First-principles data

With PBEsol on r²SCAN+rVV10 geometries, we obtain for Y substituting for Hf at the 180° domain wall on (010) in ferroelectric orthorhombic (Pca2_1) Hf<sub>0.5</sub>Zr<sub>0.5</sub>O<sub>2</sub> (with the tetragonal pattern kept and the polar layers in register, cations ordered in planes that alternate along c, at -1% biaxial strain across the polar axis, charge -1, defect at (0, 0, 0) of the non-polar parent's cell, one defect per 53 Å² of wall) (remark: not checked against measurements; the wall slides freely from some places; the wall is held partway through a step, so it depends on the defects' spacing; uncorrected for its images' field, which can attract the wall) a defect–domain-wall binding energy (positive = attractive) of 0.256 eV.